DFT results

At the HSEsol level, orthorhombic Sr2ZnSi (Amm2, no. 38) shows a density of states within about 0.2 eV of the Fermi energy of 0.445 states/eV per atom, a mean carrier speed at the Fermi energy of 2.886 10⁵ m/s, a Hill-averaged shear modulus GH of 24.09 GPa, a Hill-averaged Young's modulus of 58.74 GPa, a Poisson's ratio from the Hill-averaged bulk and shear moduli of 0.219 and an aggregate compressional wave velocity VP of 4.190 km s⁻¹.